Simulation summary

When wurtzite ZnO with 16.7% Na and 16.7% In on the cation sublattice (stress-free, one quasi-random Zn32Na8In8O48 cell) is calculated with r²SCAN (remark: the same calculation in HSE06 missed its lab check), the computed band-gap energy (counting any defect levels) is 0.45 eV.
When a 4-layer stack of GaS in AbbA BaaB AbbA BaaB stacking (sites lettered from the bottom, anions in capitals) is calculated with HSE06 on r²SCAN+rVV10 geometries (remark: not checked against measurements), the computed band-gap energy is 2.53 eV.
When polar orthorhombic (Pca21) Hf0.75Zr0.25O2 with Mg on 6.25% of the cation sites and compensating vacancies on 3.12% of the O sites (stress-free, one quasi-random Hf23Zr7Mg2O62 cell) is calculated with r²SCAN+rVV10 (remark: not checked against measurements), the computed band-gap energy (counting any defect levels) is 4.19 eV.
When a bilayer of boron phosphide on MoSSe (S-Mo-Se from the bottom) in AbA Bc stacking (sites lettered from the bottom, anions in capitals, strained to a common lattice) is calculated with DFT-LDA (remark: not checked against measurements), the computed band-gap energy is 0.79 eV.
When a bilayer of BiTeCl (Te-Bi-Cl from the bottom) in AbC AcB stacking (sites lettered from the bottom, anions in capitals) is calculated with HSE06 on r²SCAN+rVV10 geometries (remark: not checked against measurements), the computed band-gap energy is 1.46 eV.
We ran HSE06 on r²SCAN+rVV10 geometries on Bi/F co-substituted TiO2 (α-PbO2 type, 16 f.u., 1 Bi replacing Ti and 1 F replacing O) (lowest arrangement found, stress-free, space group P1) (remark: not checked against measurements; the α-PbO2-type cell's phonons weren't tested) and found that its computed band-gap energy is 3.01 eV.
We ran HSE06 on r²SCAN+rVV10 geometries on Pca2₁ Hf0.5Zr0.5O2 with 3.12% Sr on cation sites, compensated by vacancies on 1.56% of O sites ((001) film at -2% biaxial strain, one quasi-random Zr16Hf15SrO63 cell) (remark: not checked against measurements) and found that its computed band-gap energy (counting any defect levels) is 5.28 eV.
When polar Pca2₁ Hf0.5Zr0.5O2 with cation-site Y and anion-site F fractions of 12.5% and 6.25% respectively (stress-free, one quasi-random Hf14Zr14Y4O60F4 cell, lowest unconstrained path found for polarization reversal in 32 formula units) is calculated with HSE06 on r²SCAN+rVV10 geometries, the computed band-gap energy (at the transition state) is 5.81 eV.
When 6-layer MoS2 in the AbA CaC AbA BcB CaC AbA stacking sequence (sites lettered from the bottom, anions in capitals) is calculated with optB86b-vdW (remark: not checked against measurements), the computed band-gap energy is 0.89 eV.
We ran GGA-PBEsol on layered hexagonal Al0.75Sc0.25N with Si donors on 6.25% of the cation sublattice and compensating metal-site vacancies on 2.08% of it, flat layers imposed (clamped to the wurtzite phase's (0001) plane at +1% biaxial strain, one quasi-random Al32Sc12Si3N48 cell) (remark: the same calculation in HSE06 missed its lab check) and found that its computed band-gap energy (counting any defect levels) is 1.77 eV.
When a parallel bilayer of MgBr2 on HfSe2 in AbC BcA stacking (sites lettered from the bottom, anions in capitals, strained to a common lattice) is calculated with rev-vdW-DF2 with spin-orbit coupling (remark: not checked against measurements), the computed band-gap energy is 0.42 eV.
When polar orthorhombic (Pca21) HfO2 with Ce on 12.5% of the cation sites ((001) film at -2% biaxial strain, one quasi-random Hf28Ce4O64 cell, uniform polarization reversal through the tetragonal structure) is calculated with HSE06 on r²SCAN+rVV10 geometries, the computed band-gap energy (at the transition state) is 4.14 eV.
When Sc/P co-doped orthorhombic Pbcn HfO2 with 9.38% Sc and 9.38% P on the cation sites (stress-free, one quasi-random Hf26Sc3P3O64 cell) is calculated with HSE06 on r²SCAN+rVV10 geometries (remark: not checked against measurements), the computed band-gap energy (counting any defect levels) is 5.50 eV.
We ran HSE on Ca- and Mo-codoped o-HfO2 (Pca2₁), Ca at 3.12% and Mo at 3.12% of the cation sublattice (stress-free, one quasi-random Hf30CaMoO64 cell) (remark: not checked against measurements) and found that its computed band-gap energy (counting any defect levels) is 3.27 eV.
When Pca2₁ Hf0.5Zr0.5O2 with 12.5% Tm on cation sites, compensated by vacancies on 3.12% of O sites (stress-free, one quasi-random Hf14Zr14Tm4O62 cell) is calculated with HSE06 on r²SCAN+rVV10 geometries (remark: not checked against measurements; 4f levels left out), the computed band-gap energy (counting any defect levels) is 5.33 eV.
We ran GGA-PBEsol on antipolar orthorhombic (Pbca) ZrO2 with uncompensated vacancies on 1.56% of the O sites (clamped to the polar phase's (111) plane at -2% biaxial strain, in its own lowest orientation, Zr32O63 cell) (remark: not checked against measurements) and found that its computed band-gap energy (counting any defect levels) is 1.37 eV.